| Formula | Case | Functional | Remark | Result |
|---|---|---|---|---|
| non-crystalline SiO$_{2}$ with 4.1 surface OH groups per square nanometer | MoO2Cl2 adsorbed on a full inhibitor layer of benzoic acid (bound by PhCOOH + OH* → C7H5O2* + H2O; 3.4 per nm²), less one molecule per cell,, 1.45 nm² cell | transition-state theory on rev-vdW-DF2//r²SCAN+rVV10 | not checked against measurements; one patch of a glass that a learned potential made; the slab has a lower form; with estimated vibrations | k$_{B}$ T² d ln k$_{des}$/dT for molecular desorption at 400 °C 0.76 eV |
| non-crystalline HfO$_{2}$ with 6.7 surface OH groups per square nanometer | tetraisopropoxohafnium adsorbed on a full inhibitor layer of bis(dimethylamino)dimethylsilane (bound by SiMe2(NMe2)2 + H* → SiC4H12N* + C2H7N; 1.7 per nm²), 1.19 nm² cell | transition-state theory on HSE06-D3(BJ)//r²SCAN+rVV10 | not checked against measurements; crowded by its periodic images; one patch of a glass that a learned potential made; with estimated vibrations | k$_{B}$ T² d ln k$_{des}$/dT for molecular desorption at 250 °C 1.04 eV; 150 °C rate constant for desorption as the intact molecule, as log10(k/s⁻¹) 7.5; 250 °C rate constant for desorption as the intact molecule, as log10(k/s⁻¹) 9.9; 350 °C rate constant for desorption as the intact molecule, as log10(k/s⁻¹) 11.5 |
| clean W(110) surface | MoO2Cl2 adsorbed on a full inhibitor layer of ethanol (bound by EtOH → C2H5O* + ½ H2; 6.7 per nm²), less one molecule per cell,, 1.48 nm² cell | transition-state theory on r²SCAN+rVV10 | not checked against measurements; it binds more strongly between the inhibitors; the adsorbed precursor is ionized, so this holds only at about one per cell; the reference layer relaxed to a lower form; with estimated vibrations | k$_{B}$ T² d ln k$_{des}$/dT for molecular desorption at 400 °C 0.78 eV; log10 of the desorption prefactor of the molecularly adsorbed species in s⁻¹ at 400 °C 16.4; 250 °C rate constant for desorption as the intact molecule, as log10(k/s⁻¹) 8.9; 400 °C rate constant for desorption as the intact molecule, as log10(k/s⁻¹) 10.6; 550 °C rate constant for desorption as the intact molecule, as log10(k/s⁻¹) 11.6 |
| bare (100) face of TiN | tricarbonyl(trimethylenemethane)ruthenium adsorbed on a full inhibitor layer of pentanenitrile (bound by BuCN → C5H8N* + ½ H2; 2.8 per nm²), 1.78 nm² cell | transition-state theory on optB88-vdW//r²SCAN+rVV10 | not checked against measurements; its electronic state is in doubt; with estimated vibrations | k$_{B}$ T² d ln k$_{des}$/dT for molecular desorption at 250 °C 1.01 eV; 150 °C rate constant for desorption as the intact molecule, as log10(k/s⁻¹) 7.2; 250 °C rate constant for desorption as the intact molecule, as log10(k/s⁻¹) 9.6; 350 °C rate constant for desorption as the intact molecule, as log10(k/s⁻¹) 11.1 |
| amorphous Al2O3 with 7.2 OH per nm² | (cyclopentadienyl)indium adsorbed on a full inhibitor layer of (dimethylamino)trimethylsilane (bound by SiMe3(NMe2) + H* → SiC3H9* + C2H7N; 2.7 per nm²), 1.11 nm² cell | transition-state theory on HSE06-D3(BJ)//r²SCAN+rVV10 | not checked against measurements; one patch of a glass that a learned potential made; the slab has a lower form; with estimated vibrations | k$_{B}$ T² d ln k$_{des}$/dT for molecular desorption at 250 °C 0.55 eV; 150 °C rate constant for desorption as the intact molecule, as log10(k/s⁻¹) 9.6; 250 °C rate constant for desorption as the intact molecule, as log10(k/s⁻¹) 10.9; 350 °C rate constant for desorption as the intact molecule, as log10(k/s⁻¹) 11.7 |
| model native oxide of Mo: a-MoO$_{3}$, 4.1 OH nm⁻² | MoO2Cl2 adsorbed on a full inhibitor layer of pyridine (bound by pyridine → C5H4N* + H*; 2.0 per nm²), 1.46 nm² cell | transition-state theory on r²SCAN+rVV10 | not checked against measurements; a structure isn't fully relaxed; its electronic state is in doubt; one patch of a glass that a learned potential made; with estimated vibrations | k$_{B}$ T² d ln k$_{des}$/dT for molecular desorption at 400 °C 1.70 eV; log10 of the desorption prefactor of the molecularly adsorbed species in s⁻¹ at 400 °C 17.6; 250 °C rate constant for desorption as the intact molecule, as log10(k/s⁻¹) 1.3; 400 °C rate constant for desorption as the intact molecule, as log10(k/s⁻¹) 4.9; 550 °C rate constant for desorption as the intact molecule, as log10(k/s⁻¹) 7.2 |
| bare Ru(0001) | H2 adsorbed on a full inhibitor layer of CF3COOH (bound by CF3COOH → C2O2F3* + ½ H2; 6.3 per nm²), 1.57 nm² cell | transition-state theory on rev-vdW-DF2//r²SCAN+rVV10 | r2SCAN+rVV10 missed its lab check on layers' densities and losses | k$_{B}$ T² d ln k$_{des}$/dT for molecular desorption at 250 °C 0.37 eV; 150 °C rate constant for desorption as the intact molecule, as log10(k/s⁻¹) 10.9; 250 °C rate constant for desorption as the intact molecule, as log10(k/s⁻¹) 11.7; 350 °C rate constant for desorption as the intact molecule, as log10(k/s⁻¹) 12.3; 450 °C rate constant for desorption as the intact molecule, as log10(k/s⁻¹) 12.7 |
| clean Cu(111) surface | HfCl4 adsorbed on a full inhibitor layer of FC6H4NH2 (bound by FC6H4NH2 → C6H5NF* + ½ H2; 5.4 per nm²), 1.48 nm² cell | transition-state theory on r²SCAN+rVV10 | not checked against measurements; with estimated vibrations | k$_{B}$ T² d ln k$_{des}$/dT for molecular desorption at 250 °C 0.41 eV; log10 of the desorption prefactor of the molecularly adsorbed species in s⁻¹ at 250 °C 16.8; 150 °C rate constant for desorption as the intact molecule, as log10(k/s⁻¹) 12.0; 250 °C rate constant for desorption as the intact molecule, as log10(k/s⁻¹) 12.9 |
| bare tetragonal W$_{2}$N(001), β-Mo$_{2}$N-type | tricarbonyl(trimethylenemethane)ruthenium adsorbed, 1.46 nm² cell | transition-state theory on r²SCAN+rVV10 | not checked against measurements; the adsorbed molecule has a nearly broken bond; the slab has a lower form | k$_{B}$ T² d ln k$_{des}$/dT for molecular desorption at 250 °C 5.38 eV; log10 of the desorption prefactor of the molecularly adsorbed species in s⁻¹ at 250 °C 20.9; 150 °C rate constant for desorption as the intact molecule, as log10(k/s⁻¹) -43.2; 250 °C rate constant for desorption as the intact molecule, as log10(k/s⁻¹) -30.9; 350 °C rate constant for desorption as the intact molecule, as log10(k/s⁻¹) -22.6; 450 °C rate constant for desorption as the intact molecule, as log10(k/s⁻¹) -16.7 |
| amorphous Si$_{3}$N$_{4}$ surface with 4.3 NH$_{2}$ nm⁻² and 4.3 NH nm⁻² | tetrakis(dimethylamido)hafnium adsorbed on a full inhibitor layer of pinacolborane (bound by HBpin + H* → BC6H12O2* + H2; 1.7 per nm²), 1.16 nm² cell | transition-state theory on ωB97M-V//r²SCAN+rVV10 | not checked against measurements; one patch of a glass that a learned potential made; the slab has a lower form; with estimated vibrations | k$_{B}$ T² d ln k$_{des}$/dT for molecular desorption at 250 °C 0.88 eV; 150 °C rate constant for desorption as the intact molecule, as log10(k/s⁻¹) 8.6; 250 °C rate constant for desorption as the intact molecule, as log10(k/s⁻¹) 10.7; 350 °C rate constant for desorption as the intact molecule, as log10(k/s⁻¹) 12.0 |